Computed values

Task: estimate the RPBE result for volume diffusion of H in fcc Ir (remark: the same calculation in r2SCAN missed its lab check).
Answer: hopping barrier of interstitial H 0.31 eV

Task: estimate the DFT (PBEsol) result for H diffusion along the Σ3 (112)[1-10] symmetric tilt grain boundary in bcc Nb (remark: the same calculation in r2SCAN missed its lab check).
Answer: H_i migration barrier, [1-10] direction 0.18 eV and H_i migration barrier, [11-1] direction 0.21 eV